- overall reaction MoF₅(g) + (5/8) Si₂H₆(g) → Mo(s) + (5/4) SiF₄(g) + (15/8) H₂(g): CCSD(T) with measured sublimation enthalpies 298 K reaction enthalpy -8.06 eV
- reaction 1/3 Ru3(CO)12(g) + 4 O3(g) → Ru(s) + 4 CO2(g) + 4 O2(g): ωB97M-V with measured sublimation enthalpies (remark: this method missed its lab check) 298 K reaction enthalpy -17.74 eV